Ag substituting for Al at the Σ3 (111)[1-10] symmetric tilt grain boundary in CsCl-type RhAl, one solute atom per 0.61 nm² by DFT (PBEsol) (remark: not checked against measurements) → segregation energy from a substitutional site in bulk RhAl (negative if bound) (most stable site) -0.44 eV